Ru2MnTa [Fm-3m] by r²SCAN -> volume 14.8 Å³ per atom